{"compound": "mono-H-terminated Si(111), one H per top-layer Si", "system": "etch step (*Si)3SiH + CF2(g) → (*Si)2SiH-CF2-*Si (CF2 inserting into the Si-Si back bond), simulation cell with a 1.15 nm² cross-section parallel to the surface", "method": "r²SCAN+rVV10", "remark": "not checked against measurements", "adsorption energy before reaction (negative if bound) [eV]": -0.12, "reaction energy (from the separated reactants to the product) [eV]": -1.23}
{"compound": "α-cristobalite SiO2(101) with 4.9 single silanols per nm²", "system": "reaction O-H* + Mo(NtBu)2(NMe2)2 → O-Mo(NtBu)2(NMe2)* + HNMe2 (first ligand exchange), 1.63 nm² cell", "method": "HSE06-D3(BJ)//r²SCAN+rVV10", "remark": "not checked against measurements", "adsorption energy before reaction (negative if bound) [eV]": -1.29, "reaction energy (from the separated reactants to the separated products) [eV]": -1.33, "reaction energy (from the separated reactants to the separated products, at the best site found) [eV]": -1.51, "reaction energy (from the separated reactants to the adsorbed products, before desorption) [eV]": -1.66, "desorption energy of the gaseous product [eV]": 0.33}